Within r2SCAN+rVV10, bcc W(110) on a hcp Os(10-10) substrate, fit 2 is found to have an interfacial work of separation of 6.61 J m⁻², a minimum interfacial distance of 2.52 Å and a work function difference (W minus Os) of -0.263 eV.
Within r2SCAN+rVV10, hexagonal LiO(0001) on a monoclinic V2Se9(110) substrate is found to have an interfacial work of separation of 0.418 J m⁻², a minimum interfacial distance of 2.60 Å and an interface dipole potential step ΔV of -2.23 eV.
Within r2SCAN+rVV10, a film of Ir(001) on orthorhombic perovskite-structured YAlO3(001) (remark: this method failed a lab check: a work of adhesion's change between two substrates) is found to have an interfacial work of separation of 2.00 J m⁻², a work of adhesion (limited to the metal's work of cohesion) of 2.00 J m⁻² and an angle of contact of 116 deg.
TaN(10-11) (P-6m2) on a cubic ZnS(110) substrate was studied in r2SCAN+rVV10 (remark: this method failed a lab check: work of separation), where its interfacial work of separation equals 2.58 J m⁻².
Within r2SCAN+rVV10, fcc Ag(100) on a cubic NbO(100) substrate is found to have an interfacial work of separation of 2.72 J m⁻², a minimum interfacial distance of 2.58 Å and a work function difference (Ag minus NbO) of 0.985 eV.
Within r2SCAN+rVV10, tetragonal CaHI(001) on a palmierite-type Ba3P2O8(0001) substrate is found to have an interfacial work of separation of 0.217 J m⁻², a minimum interfacial distance of 3.68 Å and an interface dipole potential step ΔV of 0.357 eV.
rhombohedral LaCuO3(10-14) on a CsCl-type PrHg(110) substrate was studied in r2SCAN+rVV10, where its interfacial work of separation equals 4.47 J m⁻², its minimum interfacial distance equals 2.22 Å and its work function difference (LaCuO3 minus PrHg) equals 2.65 eV.
Within r2SCAN+rVV10, monoclinic Co2Al9(001) on a tetragonal PbF4(001) substrate (remark: this method failed a lab check: work of separation) is found to have an interfacial work of separation of 7.66 J m⁻².